Pr₃Si₂O₇Cl₃ in P2₁, #4 was studied in DFT (r2SCAN), where its max. polar LO freq. equals 1087 cm^-1.
Within DFT (r2SCAN), Pb2Ti4O9F2 in C2/m (at 300 K) is found to have a cutoff frequency for 50% of the phonon heat transport of 142 cm^-1 and a cutoff frequency for 90% of the phonon heat transport of 421 cm^-1.
SrSnSiO₅ in C2/c, #15 (at 300 kelvin) was studied in DFT (r2SCAN), where its cubic-to-harmonic force ratio in percent at classical thermal displacements equals 14, its four-phonon percentage of the total scattering rate of heat-carrying phonons equals 12 and its coherence contribution to lattice thermal conductivity in percent equals 13.
N-type carriers in ordered Ba₀.₅Sr₀.₅Te in R-3m, #166 was studied in r2SCAN with spin–orbit coupling, where its peak thermoelectric power factor per relaxation time at 300 K equals 10 ×10¹⁰ W/(m K² s), its peak thermoelectric power factor per relaxation time at 600 K equals 28 ×10¹⁰ W/(m K² s) and its peak thermoelectric power factor per relaxation time at 900 K equals 51 ×10¹⁰ W/(m K² s).
Within HSE06 with spin–orbit coupling, PdSnS3 in C2/m is found to have a S_undoped(900 K) with DOS scattering of -655 μV K⁻¹.
Fe₂O(PO₄) in C2/c, #15 (at 600 kelvin) was studied in r2SCAN+U, where its lattice thermal conductivity κL of an individual 100 nm crystallite along the a axis equals 2.6 W m⁻¹ K⁻¹, its intragrain lattice thermal conductivity along b for a grain size of 100 nm equals 2.5 W m⁻¹ K⁻¹ and its c-axis κph within one 100 nm crystallite equals 2.0 W m⁻¹ K⁻¹.
Sn2OF5 in C2/m was studied in DFT (r2SCAN), where its hole Fröhlich mass equals 2.5 m_0 and its me* (Fröhlich model) equals 0.50 m_0.
Within DFT (r2SCAN), orthorhombic BiB₃O₆ is found to have a highest linear electro-optical (Pockels) coefficient of 7.89 pm/V, a largest product of the cubed refractive index and the Pockels coefficient of 69.9 pm/V and a largest electro-optic n³r normalised to the permittivity along the field of 2.61 pm/V.
Within DFT (r2SCAN), Li2TaNbO6 in R3 is found to have a strongest IR peak position of 580 cm^-1, an integrated intensity of the strongest infrared absorption band of 4088 km/mol, an IR intensity summed over all modes of 15047 km/mol and a max. polar LO freq. of 902 cm^-1.
Within r2SCAN with spin–orbit coupling, holes in AgCuAl2S4 in I-42m is found to have a Seebeck coefficient α for a doping density of 1e+18/cm³ at 600 K of 728 μV K⁻¹, a Seebeck coefficient α for a doping density of 1e+19/cm³ at 600 K of 530 μV K⁻¹, a Seebeck coefficient α for a doping density of 1e+20/cm³ at 600 K of 336 μV K⁻¹ and a Seebeck coefficient α for a doping density of 1e+21/cm³ at 600 K of 166 μV K⁻¹.
Within r2SCAN with spin–orbit coupling, n-type carriers in Cs₂PdI₂Cl₄ in I4/mmm, #139 (remark: The undoped crystal's own electrons and holes change the coefficient by 10 μV/K or more up to 10¹⁹ per cm³ at 900 K, and the second set's often at heavier doping and lower temperature too. Those values hang on the gap, and on giving electrons and holes the same relaxation time. r2SCAN usually makes a gap too narrow. HSE06 gives these bands a gap of 1.30 eV) is found to have a Seebeck coefficient α for a doping density of 1e+18/cm³ at 300 K of -467 μV K⁻¹, a Seebeck coefficient α for a doping density of 1e+19/cm³ at 300 K of -275 μV K⁻¹, a Seebeck coefficient α for a doping density of 1e+20/cm³ at 300 K of -126 μV K⁻¹ and a Seebeck coefficient α for a doping density of 1e+21/cm³ at 300 K of -28 μV K⁻¹.
Ba2LaInS5 in Cmc21 (at 600 K) was studied in r2SCAN+rVV10, where its frequency at 50% cumulative lattice thermal conductivity for 100 nm grains equals 59 cm^-1 and its frequency at 90% cumulative lattice thermal conductivity for 100 nm grains equals 126 cm^-1.